At the r2SCAN meta-GGA level, trigonal TiSi$_{15}$C$_{16}$(10$\bar{1}$1) surface [P3m1] (remark: may be polar) shows a γ$_{surf}$ of 3.35 J m-2.
According to r2SCAN+rVV10, the (01-12) surface of Zn3SbTe2 [P3m1] has a γ$_{surf}$ of 0.44 J m-2.
At the r2SCAN meta-GGA level, tetragonal Cu$_{2}$AuPSe$_{4}$(110) surface [I$\bar{4}$2m] shows a γ$_{surf}$ of 0.27 J m-2.
At the r2SCAN meta-GGA level, orthorhombic KNaMg$_{2}$H$_{2}$F$_{4}$(001) surface [Immm] shows a γ$_{surf}$ of 0.55 J m-2.
At the r2SCAN+rVV10 level, monoclinic TiWO$_{4}$(221) surface [C2/m] (remark: perhaps lowered by a distortion) shows a γ$_{surf}$ of 1.76 J m-2.
At the r2SCAN+rVV10 level, rhombohedral Sb$_{3}$Te$_{2}$(01$\bar{1}$2) surface [R$\bar{3}$m] (remark: perhaps lowered by a distortion) shows a γ$_{surf}$ of 0.41 J m-2.
According to r2SCAN meta-GGA, orthorhombic Au$_{8}$Si$_{3}$(101) surface [Ibam] (remark: perhaps lowered by a distortion) has a γ$_{surf}$ of 0.27 J m-2.
At the DFT (PBEsol) level, the (110) surface of SrGa4ThN6 [Cm] shows a γ$_{surf}$ of 1.29 J m-2.